{"formula": "Ni6SnTe2", "sg": "I4mm", "xc": "r²SCAN", "formation energy [eV atom⁻¹]": -0.14}